DFT results

r2SCAN+rVV10 gives an F atom (bonded to Si of the surface; accepting an H bond from O; one of 2 alike) of reacted XeF2 (split into Xe (with no bond to the surface) and 2 × F (on Si)) on Si(100)-2×1 surface saturated with H–Si–Si–OH dimers, all oriented the same way within a row (0.85 nm⁻² coverage) (remark: other products may be lower) a F–Si bond length to the surface of 1.62 Å, a d(H···A) of the H-bond accepted from O of 2.14 Å and a Δz above the uppermost heavy atom of the adsorbate-free surface of 0.0 Å.
RPBE at r2SCAN's lattice predicts that a defect pair of a missing Si atom and F on the O site in α-quartz silicon(IV) oxide [No. 154] (q = +1, point group C1) (remark: further local modes may be missing) has a F–Si bond length at the defect (72-site supercell, single k-point) of 1.589 Å and an O-O bond distance at the defect in a 72-site cell with one k-point of 1.464 Å.
PBEsol at r2SCAN's lattice predicts that F on C's site next to a vacancy of Si in 4H-SiC [P63mc] (4H polytype, charge -3, C1 symmetry) has a length of the defect's F-Si bond of 1.642 Å.